At the DFT-r2SCAN level, the C_As defect in zinc-blende indium arsenide (space group F-43m, cubic) (charge -1) shows a C displacement from the ideal lattice site of 0.00 Å.